DFT results

At the harmonic transition-state theory on r2SCAN+rVV10//rev-vdW-DF2 level, the surface reaction H2(ads) + Cl(ads) → HCl(ads) + H(ads) on Rh(211) bearing 5.6 preadsorbed Cl per nm² (cell cross-section 1.07 nm^2) (remark: the same calculation in rev-vdW-DF2 missed its lab check on clean surfaces' barriers; the slab's lower magnetic state isn't used) shows a log10 of the forward rate constant in s⁻¹ (200 °C, per site at unit coverages) of 2.3, a log10 of the forward rate constant in s⁻¹ (300 °C, per site at unit coverages) of 4.2, a log10 of the forward rate constant in s⁻¹ (400 °C, per site at unit coverages) of 5.5 and a log10 of the backward rate constant in s⁻¹ (300 °C, per site at unit coverages) of 5.6.
According to harmonic transition-state theory on RPBE//rev-vdW-DF2, the reaction Ru(C2H5)Cp(CO)2* + O* → Ru(cyclo[CCHCHCHCH])(C2H5)(CO)2* + OH* on Ru(10-11) has a log10 of the forward rate constant in s⁻¹ (200 °C, per site at unit coverages) of 3.1, a log10 of the forward rate constant in s⁻¹ (300 °C, per site at unit coverages) of 4.9 and a log10 of the forward rate constant in s⁻¹ (400 °C, per site at unit coverages) of 6.2.